Calculated properties

Calculations on YPd2In (Fm-3m) with r²SCAN yield a density ρ of 8.99 g/cc, an E_compound − E_competing phases of 10 meV per atom, a cohesive energy (E_coh) of 4.55 eV atom⁻¹ and a density of states at the Fermi level of 0.48 per eV per atom.
Calculations on AlOSCl5 (P21/m) with r²SCAN+D4 yield a density ρ of 1.78 g/cc and an E_compound − E_competing phases of 57 meV per atom.
As measured, YSb (Fm-3m) has a density of 5.97 g/cm³ (298 K) and a cohesive energy of 911 kJ/mol (heats of formation). Calculations on YSb (P63/mmc) with r²SCAN+rVV10 yield a density ρ of 4.79 g/cc, an E_compound − E_competing phases of 286 meV per atom, a cohesive energy (E_coh) of 4.69 eV atom⁻¹ and a density of states at the Fermi level of 0.04 per eV per atom.
Calculations on Mn2TiIrO6 (R3) with r²SCAN+U yield a density ρ of 6.76 g/cc, an E_compound − E_competing phases of 95 meV per atom and a density of states at the Fermi level of 0.31 per eV per atom.
Calculations on Li2SrTe2 (P-3m1) with r²SCAN+rVV10 yield a density ρ of 4.16 g/cc, an E_compound − E_competing phases of 4 meV per atom and a cohesive energy (E_coh) of 3.56 eV atom⁻¹.
Calculations on CuPd2Te2 (Cmcm) (no spin) with r²SCAN yield a density ρ of 9.04 g/cc, a cohesive energy (E_coh) of 3.53 eV atom⁻¹ and a density of states at the Fermi level of 0.427 per eV per atom.
Calculations on GdAlSi (P-6m2) with r²SCAN yield a density ρ of 5.75 g/cc, an E_compound − E_competing phases of 14 meV per atom, a cohesive energy (E_coh) of 4.74 eV atom⁻¹ and a density of states at the Fermi level of 0.17 per eV per atom.
Calculations on CdTe2 (P-421m) with r²SCAN+rVV10 yield a density ρ of 6.13 g/cc, an E_compound − E_competing phases of 64 meV per atom and a cohesive energy (E_coh) of 2.39 eV atom⁻¹.
Calculations on Ca2EuAlO5 (P4mm) with r²SCAN yield a density ρ of 5.11 g/cc, an E_compound − E_competing phases of 45 meV per atom and a cohesive energy (E_coh) of 5.90 eV atom⁻¹.
Calculations on TiTa2C2 (R-3m) with r²SCAN yield a density ρ of 11.65 g/cc, an E_compound − E_competing phases of -24 meV per atom, a cohesive energy (E_coh) of 8.02 eV atom⁻¹ and a density of states at the Fermi level of 0.19 per eV per atom.
Calculations on LuOs2Ge2 (I4/mmm) with r²SCAN yield a density ρ of 13.39 g/cc, a cohesive energy (E_coh) of 6.03 eV atom⁻¹ and a density of states at the Fermi level of 0.56 per eV per atom.
Calculations on LaCu5S4 (P2/c) with GGA-PBE yield a density ρ of 5.39 g/cc, an E_compound − E_competing phases of 23 meV per atom and a cohesive energy (E_coh) of 4.06 eV atom⁻¹.
Calculations on Cl2O (I41/amd) with rev-vdW-DF2 yield a density ρ of 2.30 g/cc.
With r²SCAN, we obtain for LiSrBi (Pnma) a density ρ of 5.79 g/cc, an E_compound − E_competing phases of -77 meV per atom and a cohesive energy (E_coh) of 2.89 eV atom⁻¹.
With r²SCAN, we obtain for LiCu2PS4 (I-42m) a density ρ of 3.41 g/cc, an E_compound − E_competing phases of -8 meV per atom and a cohesive energy (E_coh) of 3.69 eV atom⁻¹.
With r²SCAN+rVV10, we obtain for Cs2AgAuCl6 (C2221) a density ρ of 4.30 g/cc, an E_compound − E_competing phases of 126 meV per atom and a cohesive energy (E_coh) of 2.90 eV atom⁻¹.